Q: What does r2SCAN meta-GGA give for an In atom (bonded to 5 O; to 6 O without the defect; 2.80 Å from the defect) at an O vacancy (charge 0; the missing O was bonded to 3 In; nearest metals In at 1.5 Å, In at 1.9 Å, In at 2.7 Å, In at 2.8 Å and Zn at 2.9 Å) in indium zinc oxide (amorphous, 5 In per 1 Zn) (remark: not checked against measurements; a learned potential made the glass; with the core hole its sign may differ)?
A: The In 1s binding energy shift without final-state effects, relative to the In average in the defect-free film is 0.62 eV and the initial-state contribution to the In 1s binding energy shift, referenced to the same atom with no defect present is 0.66 eV.